Calculated properties

1. 3C-SiC, (111) in-plane biaxial strain of -1%: AM05 electron effective mass 0.28 m_e; vs observed: unstrained SiC (zincblende, F-43m): electron mass = 0.31 m_e
2. K2InYI6 [R3]: r²SCAN electron effective mass 0.79 m_e
3. C9H11NS3 [P1]: HSE06+D3 electron effective mass 3.11 m_e
4. Al6Se5S [P3m1], +1.5% biaxial strain in the (0001) plane: DFT-LDA electron effective mass 0.48 m_e
5. Li4HF3 [Pm-3m], -0.75% axial strain in the [111] direction: WC electron effective mass 1.22 m_e
6. Ba2SnSeS6 [Pmn21]: GGA-PBEsol electron effective mass 1.07 m_e
7. Cd2BeS2Se [Imm2]: DFT-LDA electron effective mass 0.15 m_e
8. Al4GeSb2Se [I-42m]: DFT-LDA electron effective mass 0.12 m_e
9. Ba4Zr3TiO12 [P4/mmm], external pressure of 6 GPa: r²SCAN electron effective mass 0.76 m_e
10. MgK2SiTeSe3 [Cm]: PBEsol+SOC electron effective mass 0.48 m_e
11. Cs2K4I5Br [Amm2], [001]–[010] shear strain: +1.8%: HISS+SOC electron effective mass 0.37 m_e
12. IrAlF6 [R-3]: GGA-PBEsol electron effective mass 3.15 m_e
13. Sc2S3 [Fddd], +2.4% biaxial strain in the (001) plane, other dimensions held: GGA-PBEsol (remark: doubtful) electron effective mass 0.47 m_e
14. LiSb3O8 [P21/c]: GGA-PBEsol electron effective mass 0.29 m_e
15. SrTaH7 [P21/m], external pressure of 9 GPa: GGA-PBEsol (remark: doubtful: two programs disagree under PBEsol) electron effective mass 1.30 m_e
16. ScGeNO2 [Imma]: r²SCAN electron effective mass 0.90 m_e
17. ScAlCl6, nanosheet: r²SCAN (remark: doubtful) electron effective mass 2.19 m_e
18. Cd2Pb3SnS6 [P3m1]: DFT-LDA electron effective mass 0.24 m_e
19. CsCdInCl6 [P312]: r²SCAN electron effective mass 0.71 m_e
20. MgCd4Zn3S8 [P3m1], -0.8% axial strain in the [0001] direction: GGA-PBEsol electron effective mass 0.15 m_e
21. AlGaS2Se [Cmc21], -1.6% biaxial strain in the (010) plane: mTASK (remark: doubtful) electron effective mass 0.40 m_e
22. MgZn2F6 [P-31m]: r²SCAN+SOC electron effective mass 0.50 m_e
23. KAuTeSe2 [C2/c]: OFR2 electron effective mass 0.38 m_e
24. alpha-tetrathiafulvalene (C6H4S4) [P21/c], at 0.5 GPa: HSE06+D3(BJ) (remark: doubtful) electron effective mass 1.25 m_e
25. PbLaBiZrO6 [R3]: mBJ electron effective mass 1.30 m_e
26. PbCO3 [Pmmn]: r²SCAN electron effective mass 1.84 m_e
27. Mg3Cd2BeSe6 [P3m1]: r²SCAN electron effective mass 0.20 m_e
28. Sr2BiSbO6 [R-3], external pressure of 12 GPa: rSCAN (remark: doubtful) electron effective mass 0.82 m_e
29. Pb2SrCaSe4 [P2/m]: r²SCAN electron effective mass 0.24 m_e
30. C6H4Br2S [P21/c], external pressure of 0.5 GPa: rVV10 (remark: doubtful) electron effective mass 7.02 m_e
31. RbKS5 [Cm], keeping the RbKSe5 lattice: DFT-LDA electron effective mass 1.36 m_e
32. Ba4SnCl10 [I4/m]: r²SCAN (remark: doubtful) electron effective mass 1.90 m_e